DFT results

YHfFe4 (F-43m)
functional: r2SCAN
stiffness matrix element C11: 205 GPa
stiffness matrix element C12: 83.7 GPa
stiffness matrix element C44: 80.4 GPa

CsReH2Br8 (C2/m)
functional: r2SCAN+rVV10
Br 4p PDOS per atom integrated over occupied states: 5.3
band center ε_4p − EF of occupied Br states: -2.34 eV

TbH3 (P-3c1)
functional: r2SCAN
bulk modulus: 83 GPa

Y2MgAl (Fm-3m)
functional: r2SCAN
unscreened Drude ħω_p: 3.05 eV
first (lowest) plasmon energy: 12.56 eV
interband transition threshold: 0.53 eV
solar absorptance at zero transmittance: 46 %
T_lum (film thickness 10 nm): 21 %
mean ε2 over 800–2500 nm (interband only, no Drude term): 22

Y3Pd3Al2 (P6_3/mcm)
functional: r2SCAN
average Y Bader charge: 1.43 e
average Pd Bader charge: -1.88 e
average Al Bader charge: 0.67 e

CuGeSe3 (C2/m)
functional: r2SCAN+rVV10
ρλ product along the least favorable axis: 133 ×10⁻¹⁶ Ω m²

Y2BiIrO8 (Cmmm)
functional: r2SCAN
Ir 5d PDOS per atom integrated over occupied states: 6.2
centre of gravity of the occupied Ir 5d states with respect to the top of the valence band: -4.21 eV
O 2p PDOS per atom integrated over occupied states: 4.9
centre of gravity of the occupied O 2p states with respect to the top of the valence band: -2.86 eV

Sm3Co3Ga (Cmcm)
functional: r2SCAN
Sm-5d N(EF) per eV per Sm atom: 0.59
Co-3d N(EF) per eV per Co atom: 0.58
Ga-4s N(EF) per eV per Ga atom: 0.034
Ga-4p N(EF) per eV per Ga atom: 0.53

PaOBr (R-3m)
functional: r2SCAN+rVV10
absolute value of eQV_zz/h at the bromine nucleus: 25.7 MHz
highest Br NQR frequency: 12.9 MHz

Sc3Cu4Ga2 (C2/m)
functional: r2SCAN
stiffness matrix element C44: 56.9 GPa
stiffness matrix element C55: 53.5 GPa
stiffness matrix element C66: 54.1 GPa
stiffness matrix element C15: -20.1 GPa
stiffness matrix element C25: -13.3 GPa
stiffness matrix element C35: -16.5 GPa

Pd8PtGe2 (C2/m)
functional: r2SCAN
absorptive part of the interband relative permittivity at 0.5 eV: 113
absorptive part of the interband relative permittivity at 0.75 eV: 65
absorptive part of the interband relative permittivity at 1 eV: 47
absorptive part of the interband relative permittivity at 1.25 eV: 34
absorptive part of the interband relative permittivity at 1.5 eV: 26
absorptive part of the interband relative permittivity at 2 eV: 18

CsRbNpO4 (I4mm)
functional: r2SCAN+U
atomic volume: 20 Å³/atom

CoTi2S4 (Fd-3m)
functional: r2SCAN
absorptive part of the interband relative permittivity at 0.5 eV: 26
absorptive part of the interband relative permittivity at 0.75 eV: 12
absorptive part of the interband relative permittivity at 1 eV: 7.9
absorptive part of the interband relative permittivity at 1.25 eV: 8.3
absorptive part of the interband relative permittivity at 1.5 eV: 9.4
absorptive part of the interband relative permittivity at 2 eV: 6.5

Ag4Zn2Ga (Cmmm)
functional: r2SCAN
Ag 4d PDOS per atom integrated over occupied states: 9.8
band center ε_4d − EF of occupied Ag states: -4.99 eV
Zn 3d PDOS per atom integrated over occupied states: 10
band center ε_3d − EF of occupied Zn states: -7.70 eV
Ga 4s PDOS per atom integrated over occupied states: 1.5
band center ε_4s − EF of occupied Ga states: -6.78 eV

MnPd5Ag2 (I4/mmm)
functional: r2SCAN
absorptive part of the interband relative permittivity at 3 eV: 11
absorptive part of the interband relative permittivity at 5 eV: 4.7

PtGa2Al8 (C2/m)
functional: r2SCAN
D(EF): 0.28 per eV per atom